Task: estimate the r²SCAN+rVV10 result for initially bare m-ZrO2(-111) after adsorption of 10.5 HF/nm² (A = 1.33 nm² per surface cell) (remark: a rebuilt layer, which a real surface needn't reach; from a provisional projection).
Answer: average ICOHP of the F-Zr bonds for added F coordinated to 1 Zr -5.48 eV and mean F-Zr bond order (ICOBI) for added F bonded to 1 Zr 0.66